Computed values

| crystal | symmetry | case | theory | remark | a_iso(⁶⁷Zn) [MHz] | axial component (A∥ − A_iso)/2 of the ⁶⁷Zn hyperfine tensor [MHz] |
|---|---|---|---|---|---|---|
| wurtzite ZnO | P63mc | Mn on Zn's site, charge +2, spin 3/2, about Cs symmetry, nucleus: Zn with 4 O at 1.93 to 2.15 Å, 3.27 Å from the atom with the most spin | DD-PBE0 on HSE06 geometries | the isotropic part lacks core polarization | 1.60 | 0.19 |
| InGaZnO4 | #10 | Zn_In center, Ga and Zn ordered in rows, charge +1, spin 1, on the In site with 6 O at a mean 2.19 Å, about Cs symmetry, nucleus: Zn with 6 O at 2.05 to 2.24 Å, part of the defect, 2.09 Å from the atom with the most spin | PBEsol on HSE06 geometries | the isotropic part lacks core polarization | -20.8 | -5.26 |